Simulation summary

crystal; symmetry; experiment; theory; remark; result
ordered AlSb0.25As0.75; #215; -; HSE06; -; calculated band gap 1.36 eV
Y3As2Bi; #164; -; r2SCAN; without LO-TO splitting; maximum zone-center phonon frequency (no LO-TO splitting) 203 cm-1
InBNAs; #38; -; PBEsol on HSE06 bands with spin–orbit coupling; -; "isotropically averaged electron mobility μ_e at 300 K 243.1 cm²/Vs; hole mobility μ_h at 300 K (averaged over directions) 104.5 cm²/Vs"
r-BN; -; "BN (cubic, F-43m): electron mobility 200 cm²/(V s) (300 K), hole mobility 500 cm²/(V s) (5e+18 carriers per cm³, Hall mobility, p-type), hole mobility 500 cm²/(V s) (300 K, p-type, acceptor concentration 5e18 cm-3), hole mobility 500 cm²/(V s) (300 K); BN (zincblende, F-43m): electron mobility 200 cm²/(V s) (n-type, highest achieved, donor density 6e16 cm-3)"; PBEsol on HSE06 bands with spin–orbit coupling; -; "isotropically averaged electron mobility μ_e at 300 K 258.5 cm²/Vs; μ_e in the basal plane at 300 K 304.9 cm²/Vs; μ_e along c at 300 K 165.7 cm²/Vs; hole mobility μ_h at 300 K (averaged over directions) 144.3 cm²/Vs; hole mobility in the ab plane at 300 K 202.8 cm²/Vs; μ_h (∥ c, 300 K) 27.49 cm²/Vs"